formula & symmetry & system & theory & remark & result \\
\hline
OH-terminated amorphous Al$_{2}$O$_{3}$ (7.2 OH nm⁻²) & - & butylamine adsorbed, supercell area of 1.11 nm² & rev-vdW-DF2//r2SCAN+rVV10 & not checked against measurements; one patch of a glass that a learned potential made; the slab has a lower form & adsorption energy of the intact molecule, negative when bound -1.57 eV \\
bare Si(100), with buckled dimers (p(2×2)) & - & B2H6 adsorbed, 1.18 nm² cell & optB88-vdW//r2SCAN+rVV10 & not checked against measurements & adsorption energy of the intact molecule, negative when bound -0.44 eV \\
dissociation step *MoO(OH)F$_{2}$ → *MoOF$_{2}$ + *OH on the (110) facet of Mo & - & - & r2SCAN+rVV10//rev-vdW-DF2 & this method puts whole depositions too far uphill & energy change of the surface reaction, each species adsorbed on its own -0.32 eV \\
the aqueous cleavage of the Ge-H bond of Ge(GeH3)2(OH)-H (a cluster model of germanium) by F⁻ & - & 3 further explicit waters, etchant at 1 mol/L, direct path with no adduct & LC-ωPBE-D3(BJ)/SMD//B3LYP-D4 & this method missed its lab check & free energy of the pre-reaction complex with respect to the isolated reactants at 25 °C 28.6 kJ mol⁻¹; Gibbs free energy of the intermediate (bond cleaved, new group on the central atom) relative to the separated reactants at 25 °C 151.3 kJ mol⁻¹; ΔG of TS2 vs. separated reactants (H transfer, 25 °C) 151.0 kJ mol⁻¹; relative Gibbs energy of the post-reaction complex (25 °C, separated reactants as zero) 44.8 kJ mol⁻¹ \\
low-density a-InGaZnO$_{4}$ model with ρ = 4.75 g·cm⁻³ & - & Zn atom (bonded to 3 O and 1 H; to 4 O without the defect; 1.79 Å from the defect) at an O vacancy holding one H (charge +1; as H on metal; the missing O was bonded to 1 In, 1 Ga and 1 Zn; nearest metals Zn at 1.8 Å, Ga at 2.2 Å, In at 2.2 Å, Ga at 3.2 Å and Zn at 3.7 Å) & r2SCAN & such values missed their lab check; a learned potential made the glass & ⁶⁷Zn quadrupole coupling constant (C_Q) 25.5 MHz; η (EFG) 0.18 \\
slab model of the orthorhombic Pca21 HfO$_{2}$ (011) surface (free-standing, 10 cation layers) & - & polar c axis, bare surfaces & one-shot HSE06 on r2SCAN+rVV10 orbitals and geometries & this method missed its lab check; it may have no barrier to the lower form; only metastable; the k-mesh can miss a band edge & E$_{vac}$ − E$_{VBM}$(bulk) at the positive polar surface 5.72 eV; ionisation potential from the bulk valence band maximum at the negatively polarised face 8.65 eV \\
the aqueous cleavage of the Si-Si bond of Si(GeH3)2(OH)-SiH3 (a cluster model of SiGe) by F⁻ & - & 3 further explicit waters, etchant at 1 mol/L, associative path & r2SCAN-D4/SMD//B3LYP-D4 & this method missed its lab check; the change with temperature is unreliable & log10 k (Eyring, per bond, k in s⁻¹, 80 °C, 1 M etchant) 0.7 \\
cation-anion co-doped m-ZrO$_{2}$ (P21/c), Gd on 3.12% of cation sites, F on 1.56% of anion sites & - & zero stress, one Zr$_{31}$GdO$_{63}$F special quasirandom structure (SQS) & r2SCAN+rVV10 & not checked against measurements & ε$_{∞}$ (mean) 4.84 \\
bare Ru(0001) slab & - & 3-hexyne adsorbed, supercell area of 1.01 nm² & r2SCAN+rVV10 & - & shift in the slab cell's dipole moment caused by adsorption (positive end towards vacuum counted as positive) 0.55 e Å; ΔΦ$_{ads}$ -0.99 eV; ZPE correction to E$_{ads}$ -0.04 eV; entropy of adsorption in the harmonic approximation at 250 °C and 1 bar -203 J/(mol K) \\
orthorhombic osmium diboride & Pmmn & r²SCAN geometry, a < c < b setting & r2SCAN+SOC + Boltzmann transport with a constant mean free path & the same calculation in r2SCAN missed its lab check; the mean Hall coefficient's sign depends on the scattering that is assumed & ordinary Hall coefficient R$_{0}$ at 295 K in a weak field parallel to a (negative for electron-like carriers) -0.383 ×10⁻¹⁰ m³/C; low-field Hall coefficient R$_{0}$ for H ∥ b at T = 295 K -3.24 ×10⁻¹⁰ m³/C; R$_{H}$ (ordinary, B → 0, B ∥ c, T = 295 K, negative if electron-like) 2.17 ×10⁻¹⁰ m³/C; ordinary ⟨R$_{H}$⟩ (295 K, B → 0, orientation average) -0.484 ×10⁻¹⁰ m³/C \\
the gas-phase dissociative electron attachment e⁻ + Ge(iPr)Cl3 → Ge(iPr)Cl2⁻ + Cl & - & - & r2SCAN-D4//ωB97X-D3(BJ) & not checked against measurements & thermodynamic energy threshold E$_{thr}$ at 0 K 1.21 eV \\
hydrogenated amorphous SiCN with 39 atomic percent hydrogen (simulated as Si$_{36}$N$_{22}$C$_{28}$H$_{54}$) & - & one He atom & PBE0-D3(BJ) on r2SCAN+rVV10 geometries & not checked against measurements; the glass is a bond-switching model & median E$_{a}$ for permeation (highest transition state on the easiest route through the glass vs. the free gas, n = 5 cells) 0.09 eV; median E$_{a}$ for diffusion (highest transition state on the easiest route through the glass vs. the most stable site, n = 5 cells) 0.13 eV \\
Y–Ga co-doped polar o-phase Hf$_{0.5}$Zr$_{0.5}$O$_{2}$ (Pca2_1) with Y on 3.12% and Ga on 3.12% of cation sites, compensated by vacancies on 1.56% of O sites & - & unstressed, one Hf$_{15}$Zr$_{15}$YGaO$_{63}$ special quasi-random structure, single-domain, long axis labelled 1, positive 3 along the polarization relative to the fluorite parent phase & LDA & not checked against measurements & elastic modulus C11 378 GPa; elastic modulus C22 401 GPa; elastic modulus C33 394 GPa; elastic modulus C23 140 GPa; elastic modulus C13 129 GPa; elastic modulus C12 165 GPa \\
OH-terminated amorphous SiO$_{2}$ (4.1 OH nm⁻²) & - & reaction [CH3O3S]* + Ru(EtCp)2 → EtCp* + [CH3O3S]Ru(EtCp) (Ru(EtCp)2 = bis(ethylcyclopentadienyl)ruthenium) at a full inhibitor layer of methanesulfonic acid (bound by MeSO3H + OH* → CH3SO3* + H2O; 3.4 per nm²), less one molecule per cell,, supercell area of 1.45 nm² & ωB97M-V//r2SCAN+rVV10 & not checked against measurements; from a constrained structure, not a true saddle; one patch of a glass that a learned potential made; the constraint may raise the top; the slab has a lower form & energy of the transition state with respect to the separated reactants 2.97 eV; ΔE‡ (from the adsorbed state) 3.94 eV \\
splitting of SiH$_{3}$SiH$_{2}$SiH$_{2}$* into SiH$_{2}$SiH$_{2}$* and SiH$_{3}$* on the NbSi$_{2}$(10$\bar{1}$2) surface with silicon as the outermost layer & - & - & optB88-vdW//rev-vdW-DF2 & the same calculation in rev-vdW-DF2 missed its lab check & E$_{TS}$ − E$_{IS}$, with the adsorbed reactant as initial state 0.40 eV \\
reaction RhCp(CO)2* → Rh(cyclo[CCHCHCHCH])(CO)2* + H* on Rh(111) precovered with 10.2 O per nm² & - & A = 1.57 nm² & harmonic transition-state theory on rev-vdW-DF2 & this method missed its lab check on clean surfaces' barriers; may be too fast, as any rise to the separated fragments isn't counted & log10 k$_{fwd}$ (s⁻¹) at 200 °C -3.7; log10 k$_{fwd}$ (s⁻¹) at 300 °C -0.8; log10 k$_{fwd}$ (s⁻¹) at 400 °C 1.2; base-10 logarithm of the reaction probability per incident gas molecule at 300 °C, if not blocked by the layer -0.5 \\
fcc Au Σ33(225)/[1$\bar{1}$0] symmetric tilt boundary & - & - & RPBE & not checked against measurements; a lower structure may exist; the work of separation may be too high; may not be converged; may depend on the cell's size & work of separation 1.01 J/m² \\
free-standing ZrO$_{2}$ slab (parent phase: tetragonal P42/nmc, orientation: (101), cation layers: 6) & - & indices based on a 3.6 × 3.6 × 5.2 Å unit cell, bare surfaces & r2SCAN+rVV10 & not checked against measurements; the k-mesh can miss a band edge & E$_{vac}$ − E$_{VBM}$ averaged over both surfaces 7.14 eV; EA (average of both surfaces) 2.93 eV; calculated band gap (counting any surface states) 4.2 eV \\
bare W(110) & - & Cl atom (in Cl2Ti; bonded to Ti, and to W of the surface; one of 2 alike) of reacted TiCl4 (split into Cl2Ti (on W) and 2 × Cl (on W)), coverage 0.88 per nm² & r2SCAN ΔSCF on r2SCAN+rVV10 geometries & its lab check passed, but had no case like this; other products may be lower & binding energy E$_{b}$ of the chlorine 2p3/2 level with respect to the Fermi energy after calibration to one experimental line 198.97 eV \\
bare NiSi(010), in the setting Pnma, whose b is the shortest axis & - & O atom (bonded to Mo, and to Si of the surface; one of 2 alike) of intact adsorbed MoO2Cl2, coverage 0.89 per nm² & RPBE ΔSCF on r2SCAN+rVV10 geometries & its lab check passed, but had no case like this; the thin slab distorts; the surface is metastable, as it has a lower form & binding energy E$_{b}$ of the oxygen 1s level with respect to the Fermi energy after calibration to one experimental line 530.06 eV \\
clean (001) surface of C54-type TiSi$_{2}$ & - & full inhibitor layer of ethanol (bound by EtOH → C2H5O* + H*), grafting density 5.1 molecules/nm², 1.57 nm² simulation cell & r2SCAN+rVV10 & the slab has a lower form & average oxygen–titanium distance for the bonds that attach the adsorbate to the surface 1.80 Å; mean Q$_{Bader}$ of a molecule's largest adsorbed fragment -0.55 e; inhibitor-induced change in the dipole moment of the cell, relative to the uninhibited surface, positive if its positive end points away from the surface 0.39 e Å \\
Al(CH$_{3}$)$_{3}$* + TaF$_{5}$* → Al(CH$_{3}$)$_{3}$F* + TaF$_{4}$* step on the (110) surface of Al$_{3}$Ta with Al termination & - & - & rev-vdW-DF2 & further bonds break past the saddle & Ta–F distance in the transition state, breaking bond 2.24 Å; d(Al–F) at the transition state for the incipient bond 4.24 Å; magnitude of the imaginary frequency at the transition state in the rigid-slab approximation 143 cm-1; ZPE correction to E$_{a}$,fwd -0.08 eV \\
clean (001) surface of silicon with 2×1 periodicity & - & reaction GeH4(g) → GeH3* + H* (dissociative adsorption; GeH3 goes to the Si atom and H to the As atom) at the two atoms of one dimer (bare Si and bare As), surface supercell of 2.36 nm² & transition-state theory on HSE06-D3(BJ)//r2SCAN+rVV10 & r2SCAN+rVV10 missed its lab check on barriers; a lower path may exist; its electronic state is in doubt & log₁₀ of the rate of crossing the barrier from the gas, per free site, in s⁻¹, at p = 1 Torr and T = 400 °C -1.9; log₁₀ of the rate of crossing the barrier from the gas, per free site, in s⁻¹, at p = 1 Torr and T = 600 °C -0.6; log₁₀ of the rate of crossing the barrier from the gas, per free site, in s⁻¹, at p = 1 Torr and T = 800 °C 0.3; log₁₀ of the rate of crossing the barrier from the gas, per free site, in s⁻¹, at p = 1 Torr and T = 1000 °C 0.9 \\
the first transition state in the aqueous cleavage of the Ge-Si bond of Ge(OH)3-SiH3 (a cluster model of SiGe) by water & - & 3 further explicit waters, in pure water, associative path; at this point: Ge-O forms and 2 H transfers & B3LYP-D4/C-PCM & - & Ge–Si distance to the leaving group 2.400 Å; magnitude of the imaginary frequency ν‡ 746 cm-1; length of the partially formed Ge-O bond 1.990 Å; angle of the bond being formed to the leaving-group bond 90 deg \\
β-silicon nitride & - & Al-vacancy pair (AlSi–VN), charge +1, spin 1/2, on the N site with 3 Si at a mean 1.73 Å, about Cs symmetry, nucleus: N with 3 Si at 1.69 to 1.76 Å, 1.69 Å from the atom with the most spin & HSE06 & this charge is never the stable one & isotropic ¹⁴N hfcc 17.4 MHz; ¹⁴N dipolar HFCC A$_{dip}$ (A∥ = A$_{iso}$ + 2A_dip) 3.19 MHz; e²Qq/h (¹⁴N) -2.03 MHz; quadrupole asymmetry parameter 0.17; spin density integrated over the atom's Voronoi cell 0.063 electrons; N$_{s}$↑ − N$_{s}$↓ in the atom's PAW sphere 0.006 electrons \\
I on S's site in free-standing monolayer 1T-SnS2 & - & - & dielectric-dependent range-separated hybrid r2SCAN & such values missed their lab check & (+1/0) level relative to the valence band maximum 2.56 eV; donor ionization energy (+1/0) 1.02 eV; charge-state transition energy E(+1/0) on the absolute vacuum scale -5.46 eV \\
(110) facet of MgF$_{2}$ & - & reaction Mg* + F* + HCl(g) → MgCl* + HF(g) at a top Mg atom (originally bonded to 5 F), cell area 1.58 nm² & RPBE//r2SCAN+rVV10 & not checked against measurements; a state may be metastable & energy of reaction for ligand uptake 1.11 eV \\
polar orthorhombic (Pca21) HfO2 with Bi on 6.25% of the cation sites and compensating vacancies on 1.56% of the O sites & - & stress-free, one quasi-random Hf30Bi2O63 cell, lowest unconstrained path found for polarization reversal in 32 formula units & HSE06 on r2SCAN+rVV10 geometries & - & calculated band gap (at the transition state) 3.8 eV \\
4H-SiC(0001) surface whose top silicon atoms each carry one chemisorbed OH & - & Al atom (bonded to 3 C, and to O of the surface) of intact adsorbed AlEt3, coverage = 1.02/nm2 & r2SCAN+rVV10 & an idealized termination & shortest Al–C bond length 1.98 Å; max. Al-C bond distance 2.00 Å; Al–O bond length to the surface 2.06 Å; height above the topmost non-hydrogen atom of the adsorbate-free surface 2.1 Å \\
gas-phase dissociative ionization e⁻ + BF3(SMe2) → BF3 + Me2S⁺ + 2 e⁻ & - & - & CCSD(T)//ωB97X-D3(BJ) & not checked against measurements & thermodynamic energy threshold E$_{thr}$ at 0 K 9.02 eV \\
TiN (100), bare & - & reaction AlMe3 → C3H8Al* + H* (by C-H scission, on the surface's metal atoms; AlMe3 = trimethylaluminium), cell footprint 1.16 nm², gas pressure set to 10 Pa & transition-state theory on r2SCAN+rVV10 & this method missed its lab check on sticking probabilities & Arrhenius activation energy of the reaction from the adsorbed state at 250 °C 1.75 eV; log10 of the prefactor of the reaction from the adsorbed state in s⁻¹ at 250 °C 12.8; log10(k/s⁻¹) from the adsorbed state at 250 °C -4.1; log10(k$_{rev}$/s⁻¹) at 250 °C 5.8; log10 of the reaction probability per surface collision at 250 °C -3.6 \\
Ce-substituted Pca2₁ ZrO$_{2}$, 6.25% of cation sites & - & (001) film biaxially strained by 0%, one Zr$_{30}$Ce$_{2}$O$_{64}$ SQS, P reversal in 32 f.u., lowest path found, path unconstrained & LDA & not checked against measurements & barrier height for polarization switching 27.6 meV per formula unit \\